DFT results

MACE-MPA-0 (machine-learned potential) gives Ga2AlAs3 [Cc, monoclinic] an E_form of -0.4 eV atom⁻¹. HSE06@PBE predicts that β-quartz germanium dioxide has a calculated bandgap energy of 5.1 eV. Measurements on GeO2 (rutile, P42/mnm) find a band gap of 4.68 eV. r²SCAN gives Zn substituting for Al (next to 6 Al and 6 Ti) in TiAl2 [I41/amd] (1 in 16) an electronic DOS in a window of about ±0.4 eV centered on the Fermi energy of 0.424 states/eV per atom. GGA-PBEsol predicts that HgB2CSi [Pmn2_1, orthorhombic] has an electronic DOS in a window of about ±0.4 eV centered on the Fermi energy of 0.120 states/eV per atom. SevenNet-l3i5+D3(BJ) (machine-learned potential) predicts that the AgAsO2(001) surface [C2, monoclinic] (t_film = 12.6 Å) has a γ_surf of 0.5 J m-2. GGA-PBE predicts that the (101) facet of bismuth oxyselenide (Bi2O2Se) [I4/mmm, tetragonal] (t_film = 3.7 Å) has an ionization potential (IP) of 5.1 eV. In experiments on Bi2O2Se (I4/mmm), the ionisation energy is 5.1 eV (n-type, valence band level). GGA-PBE predicts that the ordered PbS0.75Se0.25(11-20) surface [R-3m, rhombohedral] (t_film = 8.4 Å) has a CBM depth below vacuum of 3.4 eV. GGA-PBEsol gives Ti_V in LiVF3 [R3c, rhombohedral] (x_Ti = 25%) a total spin magnetic moment of the cell of 11 μB and a maximum site-projected spin moment of 2.708 μB. rev-vdW-DF2 predicts that the HfMo(010) surface [Cmmm, orthorhombic] (t_film = 9.8 Å) has a calculated bandgap energy of 0.0 eV. r²SCAN predicts that the ZrPtSi2(010) surface [Pmc2_1, orthorhombic] (t_film = 13.8 Å) (remark: doubtful: it includes the strain energy of another functional's geometry) has a γ_surf of 2.4 J m-2. GGA-PBEsol predicts that Zr2TiN3 [P-3m1, trigonal] has an E_form of -1.9 eV atom⁻¹. GGA-PBEsol predicts that Mn substituting for Fe in FeCoB2 [P21/m] (25% Mn) has a cell parameter a of 3.931 Å, a lattice parameter b of 3.004 Å, a cell length c of 5.198 Å, an average distance from the dopant site to its 7 nearest neighbors of 2.126 Å and a relative change in mean atomic volume of 0.603 %.